DFT results

## TaSi5C3Ge3 in Cm
GFN1-xTB (tight binding) results
density of states within about 0.4 eV of the Fermi level: 0.368 states/eV per atom